Computed values

OH adsorbed on Ru/Si-terminated CsCl-type RuSi(110) precovered with 10.3 O per nm², 0.97 nm² cell by rev-vdW-DF2 (remark: the surface itself rearranges; the layer rearranges into a lower form than its reference; may include a further rebuilding of the surface) => minimum adsorbate–surface O–Si distance 1.68 angstrom, oxygen–hydrogen bond length in the adsorbate 0.98 angstrom
H2O adsorbed on Si-terminated Mo3Si(110) precovered with 11.8 O per nm², 1.35 nm² cell by rev-vdW-DF2 (remark: the surface itself rearranges; an adsorbed state may be short-lived; the layer has a lower arrangement that the search missed) => minimum adsorbate–surface O–Si distance 1.88 angstrom, longest O-H bond length in the adsorbate 1.04 angstrom
OH on Si-terminated tetragonal WSi2(112) with 14.5 preadsorbed O atoms per nm², 1.24 nm² cell by rev-vdW-DF2 (remark: the surface itself rearranges; the layer rearranges into a higher form than its reference, and a lower one may exist; the layer has a lower arrangement that the search missed; may include a further rebuilding of the surface) => minimum adsorbate–surface O–Si distance 1.62 angstrom, oxygen–hydrogen bond length in the adsorbate 0.97 angstrom